First-principles data

According to PBEsol, Ba6SiGeO10 [I-42m] has an a-axis length of 7.288 Å, a c lattice constant of 11.44 Å, a mass density of 5.928 g/cm^3 and an average nearest-neighbor distance of 2.143 Å.

At the LDA level, 8H-zinc(II) sulfide (biaxial ε∥ = -1%, (0001) plane) shows an electron effective mass of 0.17 m0. Experiment gives unstrained ZnS (phase not stated) an electron mass of 0.28 m_e (at Γ).

According to PBE+D3(BJ), TiAsCl [P3m1] has a frequency of the lowest Γ-point optical mode (negative values denote imaginary frequencies) of 140.8 cm⁻¹.

According to SevenNet-0 (machine-learned potential), Ti2ZrHfO8 [Imm2] has a V/N of 11.9 Å³/atom.

At the PBEsol level, Cr5P4I4 [P3m1] shows a V/N of 20.7 Å³/atom.

At the PBE level, PbTiSr2O6 [P4/mmm] (under an applied pressure of 3 GPa) shows a ΔV/V0 of -2.115 %.

At the SevenNet-l3i5 (machine-learned potential) level, Cr2VN3 [R32] shows a bulk elastic modulus of 368 GPa.

According to PBE+D3(BJ), Al2LuLaO6 [Pmma] (Pmma configuration, 67% heteroatomic pairs) has an electron effective mass of 0.83 m0.

At the SevenNet-0 (machine-learned potential) level, PbTiBa2O6 [Fm-3m] shows a formation energy per atom of -2.42 eV/atom.

At the PBEsol level, B2 MgAg [Pm-3m] (-0.75% biaxial strain in the (111) plane) shows a frequency of the lowest Γ-point optical mode (negative values denote imaginary frequencies) of 208.2 cm⁻¹.

At the PBE level, rock-salt AgCl [Fm-3m] (at 2 GPa) shows an electron effective mass of 0.27 m0. In experiments on AgCl (Fm-3m) at ambient pressure, the electron mass is 0.43 m_e (polaron).

According to PET-MAD-S 1.6 (machine-learned potential), AuLaCaSi3 [Amm2] (remark: without LO-TO splitting) has an ω_max(Γ) of 433 cm⁻¹.

According to PBEsol, hcp yttrium [P63/mmc] has a frequency of the lowest Γ-point optical mode (negative values denote imaginary frequencies) of 88.63 cm⁻¹.

At the PBEsol level, ordered Ge1.5Si1.5N4 [R-3m] shows an εs of 13.3.

At the PBE+D3(BJ) level, SnHfS2Se2 [P3m1] (biaxial ε∥ = +3%, (0001) plane) (remark: without LO-TO splitting) shows an ω_max(Γ) of 308 cm⁻¹.

According to r2SCAN, SbNbO4 [P21/c] (remark: without LO-TO splitting) has an ω_max(Γ) of 893 cm⁻¹.